Q: What does harmonic transition-state theory on optB88-vdW//rev-vdW-DF2 give for the reaction Ru(EtCp)2* → Ru(cyclo[C(CH2CH3)CCHCHCH])(EtCp)* + H* on Ru(10-15) precovered with 1.2 (EtCp) per nm² (supercell area of 1.69 nm²) (remark: the same calculation in rev-vdW-DF2 missed its lab check on clean surfaces' barriers; may be too fast, as any rise to the separated fragments isn't counted)?
A: The decadic logarithm of the reactive sticking coefficient at 300 °C in the absence of blocking by the layer is 0.0.

Task: estimate the harmonic transition-state theory on RPBE//rev-vdW-DF2 result for the bond-breaking step CH$_3$CH(CH$_3$)OH* → CH$_3$CH(CH$_2$)OH* + H* on bromine-precovered molybdenum (110), 5.3 Br nm⁻² (supercell area of 1.12 nm²) (remark: any barrier to entering the layer is left out; may be too fast, as any rise to the separated fragments isn't counted).
Answer: decadic logarithm of the reactive sticking coefficient at 300 °C in the absence of blocking by the layer -17.0

Task: estimate the harmonic transition-state theory on r2SCAN+rVV10//rev-vdW-DF2 result for Al(N(CH$_3$)$_2$)3* → Al(N(CH$_3$)$_2$)2* + N(CH$_3$)$_2$* on the Al-terminated (100) surface of RuAl with 16.1 O/nm² preadsorbed (supercell area of 1.61 nm²) (remark: the same calculation in rev-vdW-DF2 missed its lab check on clean surfaces' barriers; the surface itself rearranges; counts from the reactant's rearranged layer; the top may be too high, as its layer is in a higher form than the reactant's; may include a further rebuilding of the surface; any barrier to entering the layer is left out; only an estimate, as no saddle converged; may be too fast, as any rise to the separated fragments isn't counted).
Answer: decadic logarithm of the reactive sticking coefficient at 300 °C in the absence of blocking by the layer 0.0

Q: What does harmonic transition-state theory on r2SCAN+rVV10//rev-vdW-DF2 give for the reaction Rh(EtCp)(chd)* → Rh(cyclo[C(CHCH3)CHCHCHCH])(chd)* + H* on Rh(111) precovered with 7.6 CO per nm² (1.57 nm² cell, chd: 1,3-cyclohexadiene) (remark: the same calculation in rev-vdW-DF2 missed its lab check on clean surfaces' barriers; any barrier to entering the layer is left out; the slab's lower magnetic state isn't used; may be too fast, as any rise to the separated fragments isn't counted)?
A: The decadic logarithm of the reactive sticking coefficient at 300 °C in the absence of blocking by the layer is 0.0.

Task: estimate the harmonic transition-state theory on RPBE//rev-vdW-DF2 result for the reaction CO$_2$* → CO* + O* on Ni/Si-terminated NiSi(111) precovered with 8.6 CO per nm² (supercell area of 1.16 nm²) (remark: any barrier to entering the layer is left out).
Answer: decadic logarithm of the reactive sticking coefficient at 300 °C in the absence of blocking by the layer -12.2

Task: estimate the harmonic transition-state theory on optB88-vdW//rev-vdW-DF2 result for dissociation of adsorbed TaBr$_5$ into TaBr$_4$* and Br* on Si-terminated TaSi$_2$(10$\bar{1}$2) bearing 6.5 CH$_3$ per nm² (supercell area of 1.53 nm²) (remark: the same calculation in rev-vdW-DF2 missed its lab check on clean surfaces' barriers; the saddle has no imaginary mode on a rigid slab; the surface itself rearranges; the layer rearranges into a higher form than its reference, and a lower one may exist; getting through the layer probably has a higher barrier; may be too fast, as any rise to the separated fragments isn't counted).
Answer: decadic logarithm of the reactive sticking coefficient at 300 °C in the absence of blocking by the layer -4.4

Q: What does harmonic transition-state theory on r2SCAN+rVV10//rev-vdW-DF2 give for the dissociation of adsorbed SiHCl$_3$ into adsorbed SiHCl$_2$ and Cl on Co/Si-terminated CoSi(100) with 20.5 preadsorbed Co atoms per nm² (supercell area of 1.17 nm²) (remark: the same calculation in rev-vdW-DF2 missed its lab check on clean surfaces' barriers; the energy of spin polarization is rev-vdW-DF2's; the slab's lower magnetic state isn't used; further bonds break past the saddle)?
A: The log10 of the reactive uptake coefficient per gas-surface collision at T = 300 °C is 0.0.

Task: estimate the harmonic transition-state theory on r2SCAN+rVV10//rev-vdW-DF2 result for F transfer to the surface (MoF$_6$* → MoF$_5$* + F*) on the Si-terminated Mo$_3$Si(110) slab with a preadsorbed H layer of 14.8 atoms nm⁻² (supercell area of 1.35 nm²) (remark: the same calculation in rev-vdW-DF2 missed its lab check on clean surfaces' barriers; any barrier to entering the layer is left out; may be too fast, as any rise to the separated fragments isn't counted).
Answer: decadic logarithm of the reactive sticking coefficient at 300 °C in the absence of blocking by the layer 0.0